Simulation summary

MgHgCdSe3 (space group P3m1) by r²SCAN => formation energy -0.81 eV per atom
Mg2Ni2Si3 (space group C2/m) by SCAN (remark: doubtful: it includes the strain energy of another functional's geometry) => formation energy -0.37 eV per atom